Q: What does ωB97M-V//r²SCAN+rVV10 with a CCSD(T) cluster correction give for the etch step (*N)Si(OH)3 + H2O(g) → *NH + Si(OH)4(g) (H2O breaking the last Si-N back bond; once the site has reacted with 2 H2O) on (0001) surface of β-Si3N4 with 6.0 NH2 nm⁻² and 6.0 NH nm⁻² (1.50 nm² cell) (remark: r2SCAN+rVV10 missed its lab check on barriers)?
A: The forward activation barrier starting from the adsorbed reactant is 1.84 eV, the transition-state energy vs. reactants at infinite separation is 1.32 eV and the reverse barrier height referenced to the adsorbed products is 2.56 eV.

Q: What does HSE06-D3(BJ)//r²SCAN+rVV10 give for the reaction Cl* + H* → HCl(g) (recombinative desorption) at neighbouring atoms of two dimers in one row (Si-Cl and Si-H) on otherwise clean Si0.75Ge0.25(001)-(2×1) strained to the Si lattice constant (−1.0%) (2.36 nm² cell) (remark: r2SCAN+rVV10 missed its lab check on barriers; one random arrangement of the alloy; the saddle may be that of another motion)?
A: The reaction barrier is 2.20 eV, the Eb,rev referenced to the adsorbed products is 0.08 eV and the Ea,overall incl. desorption (largest energy increase from any state to a later one) is 2.54 eV.

Q: What does HSE06-D3(BJ)//r²SCAN+rVV10 give for the reaction Si2H6(g) → SiH3* + SiH3* (dissociative adsorption) at two neighbouring atoms of a step's edge (bare Si and bare Si) on H-covered Si(001)-(2×1) with unrebonded SB step edges, apart from the reacting sites (4.73 nm² cell) (remark: r2SCAN+rVV10 missed its lab check on barriers; a spin crossing wasn't calculated; its electronic state is in doubt)?
A: The surface reaction barrier from the adsorbed reactant, E_act is 0.73 eV, the saddle-point energy relative to the separated reactants is 0.11 eV, the reverse reaction barrier is 2.82 eV and the maximum uphill energy along the reaction pathway, from any state to any later one is 0.73 eV.

Q: What does r²SCAN+rVV10 give for the reaction O-H* + TiI4 → O-TiI3* + HI on amorphous SiO2 with a methylated surface, used as a model of SiOCH, having 2.8 Si-CH3 and 1.4 OH per square nanometer (1.45 nm² cell) (remark: this method missed its lab check on barriers; one patch of a glass that a learned potential made; the slab may have a lower form)?
A: The ETS − EIS, with the adsorbed state as initial state (IS) is 0.50 eV and the ETS − E(separated reactants) is -0.10 eV.

Task: estimate the rev-vdW-DF2 on r²SCAN+rVV10 geometries result for the reaction P-O + NH3 → P-NH2 + H-O of one molecule with one P-O bond in borophosphosilicate glass with a 3:2:14 molar ratio of boron to phosphorus to silicon (model composition Si28B6P4O75) (mean over 3 typical bonds) (remark: barely checked against measurements; the glass is a bond-switching model; probably about 0.2 eV too low, to judge by coupled cluster on molecules; at some sites a higher saddle may lie on the way; at some sites the H passes by way of another atom; at some sites it includes the molecule's move from another atom, where it may react more easily).
Answer: energy barrier relative to the most stable pre-reaction complex at the bond 1.87 eV

Task: estimate the optB88-vdW//r²SCAN+rVV10 result for the reaction RuCpEt(CO)2 → Ru(C5H5)(CO)2* + Et* (RuCpEt(CO)2 = dicarbonyl(cyclopentadienyl)(ethyl)ruthenium) on clean (110) surface of tungsten (1.13 nm² cell) (remark: r2SCAN+rVV10 missed its lab check on barriers).
Answer: ETS − EIS, with the adsorbed state as initial state (IS) 0.50 eV and ETS − E(separated reactants) -3.14 eV

Q: What does optB88-vdW//r²SCAN+rVV10 give for the reaction Ru(tmm)(CO)2* + H2 → RuH(CO)2(tmm·H)* (and then RuC6H8O2 leaves to the gas) on AlN(0001), with NH2 on three in four of the top Al atoms and NH3 on the rest, carrying the product of Ru(tmm)(CO)3 → Ru(tmm)(CO)2* + CO (1.00 nm² cell) (remark: not checked against measurements; the polar slab has an unscreened field; the precursor's own reaction is doubtful; the saddle may be that of another motion)?
A: The ETS − EIS, with the adsorbed state as initial state (IS) is 0.80 eV and the ETS − E(separated reactants) is 0.68 eV.

Q: What does ωB97M-V//r²SCAN+rVV10 give for the reaction B(C2H5)3(g) → B(C2H5)2* + C2H5* (dissociative adsorption; B(C2H5)2 goes to the N atom and C2H5 to the Ga atom) at two top atoms that surface each other across a trough (bare Ga and bare N) on clean GaN(10-10) (1.32 nm² cell) (remark: r2SCAN+rVV10 missed its lab check on barriers)?
A: The surface reaction barrier from the adsorbed reactant, E_act is 0.50 eV, the saddle-point energy relative to the separated reactants is -1.18 eV, the reverse reaction barrier is 0.85 eV and the maximum uphill energy along the reaction pathway, from any state to any later one is 0.50 eV.

Task: estimate the optB88-vdW//r²SCAN+rVV10 result for the reaction OH* + PhCOOH → C7H5O2* + H2O (PhCOOH = benzoic acid) on non-crystalline Al2O3 with 7.2 surface OH groups per square nanometer (1.11 nm² cell) (remark: r2SCAN+rVV10 missed its lab check on barriers; a lower path may exist; an unconfirmed saddle; includes a surface proton's move; one patch of a glass that a learned potential made; the slab has a lower form).
Answer: ETS − EIS, with the adsorbed state as initial state (IS) 0.41 eV

Q: What does r²SCAN+rVV10 give for the reaction SiHSiH3(g) + H* → SiH2(SiH3)* (insertion in a surface bond) at a surface Ge atom on Ge(001)-(2×1)-H surface (2.56 nm² cell) (remark: not checked against measurements; no saddle was found)?
A: The activation barrier relative to the start of the reaction pathway is 0.00 eV.

Q: What does RPBE//r²SCAN+rVV10 give for the reaction SiCl2(g) + H* → SiHCl2* (insertion in a surface bond) at a surface Si atom on H-covered Si0.5Ge0.5(001)-2×1, strained to the lattice of Si (−2.0%) (2.36 nm² cell) (remark: not checked against measurements; one random arrangement of the alloy)?
A: The surface reaction barrier from the adsorbed reactant, E_act is 0.45 eV, the saddle-point energy relative to the separated reactants is 0.73 eV, the reverse reaction barrier is 1.91 eV and the maximum uphill energy along the reaction pathway, from any state to any later one is 0.73 eV.

Task: estimate the rev-vdW-DF2//r²SCAN+rVV10 result for the reaction AsH3(g) → AsH2* + H* (dissociative adsorption; AsH2 goes to the Ge atom and H to the Sn atom) at the two atoms of one dimer (bare Ge and bare Sn) on clean Ge(001)-(2×1) (2.56 nm² cell) (remark: r2SCAN+rVV10 missed its lab check on barriers).
Answer: surface reaction barrier from the adsorbed reactant, E_act 0.91 eV, saddle-point energy relative to the separated reactants 0.25 eV and reverse reaction barrier 1.29 eV

Task: estimate the HSE06-D3(BJ)//r²SCAN+rVV10 result for the reaction Mo(C6H6)2 → Mo(C6H6)* + C6H6 on OH-covered Cu2O(100) (5.6 bridging OH per nm²), a model for native Cu oxide (1.43 nm² cell) (remark: r2SCAN+rVV10 missed its lab check on barriers; a higher saddle may lie on the way; a lower path may exist; an unconfirmed saddle; its electronic state is in doubt).
Answer: ETS − EIS, with the adsorbed state as initial state (IS) 1.81 eV

Q: What does RPBE//r²SCAN+rVV10 give for the reaction AlH3(NMe3) → AlH3* + NMe3* (AlH3(NMe3) = trihydrido(trimethylamine)aluminium) on bare Cu(111) (0.88 nm² cell) (remark: r2SCAN+rVV10 missed its lab check on barriers; the saddle may be that of another motion)?
A: The ETS − EIS, with the adsorbed state as initial state (IS) is 0.63 eV and the ETS − E(separated reactants) is 0.19 eV.

Task: estimate the r²SCAN+rVV10 result for the reaction [C4H7O]* + Ru(chd)(CO)3 → [C4H7O]Ru(chd)(CO)2* + CO (Ru(chd)(CO)3 = tricarbonyl(1,3-cyclohexadiene)ruthenium) at a full inhibitor layer of butanal (bound by butanal → C4H7O* + ½ H2; 5.6 per nm²), less one molecule per cell, on bare (100) face of TiN (1.78 nm² cell) (remark: not checked against measurements; its electronic state is in doubt).
Answer: ETS − EIS, with the adsorbed state as initial state (IS) 2.53 eV

Task: estimate the r²SCAN+rVV10 result for the reaction C3H9OSi* + H* → C3H10OSi at a full inhibitor layer of (dimethylamino)trimethylsilane (bound by SiMe3(NMe2) + H* → SiC3H9* + C2H7N; 3.0 per nm²) on hydroxylated m-ZrO2(-111) with 4.5 bridging OH/nm² (1.33 nm² cell) (remark: this method missed its lab check on layers' densities and losses).
Answer: activation energy barrier 0.60 eV, reaction energy excluding product desorption 0.59 eV, ΔEr (gaseous product desorbed) 2.00 eV and energy cost of desorbing the volatile by-product 1.41 eV

Task: estimate the r²SCAN+rVV10 result for the etch step *MoO2 + *F → MoO2F(g) (the Mo is an adatom, and takes F from the terrace) on Mo(110) with 3.6 F per nm² on its terrace (1.12 nm² cell) (remark: not checked against measurements; a higher saddle may lie on the way).
Answer: activation energy Ea 1.10 eV and reverse barrier height referenced to the adsorbed products 0.27 eV

Task: estimate the HSE06-D3(BJ)//r²SCAN+rVV10 result for the reaction O-H* + Hf(MeCp)2Me2 → O-Hf(MeCp)2Me* + CH4 (Hf(MeCp)2Me2 = dimethylbis(methylcyclopentadienyl)hafnium) on amorphous WO3 with 4.1 OH per nm² (a model of tungsten's native oxide) (1.46 nm² cell) (remark: r2SCAN+rVV10 missed its lab check on barriers; one patch of a glass that a learned potential made).
Answer: ETS − EIS, with the adsorbed state as initial state (IS) 0.04 eV and ETS − E(separated reactants) -0.90 eV

Task: estimate the RPBE//r²SCAN+rVV10 result for the etch step CH3F(g) → CH3 (on 1 O) + F (on 1 In and 1 Zn) (CH3F breaking its C-F bond) on bare amorphous InGaZnO4 (1.16 nm² cell) (remark: not checked against measurements; one patch of a glass that a learned potential made).
Answer: forward activation barrier starting from the adsorbed reactant 1.95 eV, transition-state energy vs. reactants at infinite separation 1.70 eV and Ea,rev 1.63 eV

Q: What does HSE06-D3(BJ)//r²SCAN+rVV10 give for the ligand transfer F* + SiCl4 → Cl* + SiFCl3, which hands Cl to a top Hf atom (originally bonded to 5 F and 3 O) on fluorinated m-HfO2(-111) with 18.3 F/nm² (1.31 nm² cell) (remark: r2SCAN+rVV10 missed its lab check on barriers; the starting site has a lower form; the surface is metastable, as it has a lower form)?
A: The forward activation barrier starting from the adsorbed reactant is 1.17 eV, the transition-state energy vs. reactants at infinite separation is 0.59 eV and the reverse barrier height referenced to the adsorbed products is 0.85 eV.

Q: What does optB88-vdW//r²SCAN+rVV10 give for the reaction O-H* + HfCp(OMe)3 → O-Hf(C5H5)(OMe)2* + MeOH (HfCp(OMe)3 = (cyclopentadienyl)trimethoxohafnium) on amorphous MoO3 with 4.1 OH per nm² (a model of molybdenum's native oxide) (1.46 nm² cell) (remark: r2SCAN+rVV10 missed its lab check on barriers; from a constrained structure, not a true saddle; includes a rearrangement of the surface; one patch of a glass that a learned potential made)?
A: The ETS − EIS, with the adsorbed state as initial state (IS) is 0.99 eV.

Q: What does RPBE//r²SCAN+rVV10 give for the reaction O-H* + GaMe3 → O-GaMe2* + CH4 (first ligand exchange) on hydroxylated rutile SnO2(110) with 4.7 terminal OH and 4.7 μ-OH per nm² (1.29 nm² cell) (remark: r2SCAN+rVV10 missed its lab check on barriers; a higher saddle may lie on the way; sensitive to the slab's thickness)?
A: The surface reaction barrier from the adsorbed reactant, E_act is 0.65 eV, the saddle-point energy relative to the separated reactants is 0.85 eV, the Eb,rev referenced to the adsorbed products is 1.89 eV and the Ea,overall incl. desorption (largest energy increase from any state to a later one) is 0.85 eV.

Task: estimate the RPBE//r²SCAN+rVV10 result for the reaction H2O(g) → OH* + H* (dissociative adsorption; OH goes to the Si atom and H to the C atom) at an atom of a step's edge and a top atom bonded to it (bare C and bare Si) on otherwise H-passivated 4H-SiC(0001) surface with bilayer-high steps (2.62 nm² cell) (remark: r2SCAN+rVV10 missed its lab check on barriers).
Answer: surface reaction barrier from the adsorbed reactant, E_act 0.26 eV, saddle-point energy relative to the separated reactants -0.42 eV and reverse reaction barrier 2.88 eV

Q: What does r²SCAN+rVV10 give for the reaction OH* + EtSH → SEt* + H2O (surface group's replacement) on hydroxylated In2O3 (bixbyite) (111), 3.4 bridging OH/nm^2 (1.78 nm² cell) (remark: not checked against measurements; a barrierless path may exist; a higher saddle may lie on the way; the saddle covers only a later part of the step)?
A: The activation barrier relative to the start of the reaction pathway is 0.26 eV, the saddle-point energy relative to the separated reactants is -1.04 eV, the Eb,rev referenced to the adsorbed products is 0.45 eV and the Ea,overall incl. desorption (largest energy increase from any state to a later one) is 0.80 eV.